Formula, Symmetry, Method, Theoretical band gap [eV]
Pb2Zn2SSe3, Pm, r²SCAN+rVV10, 0.67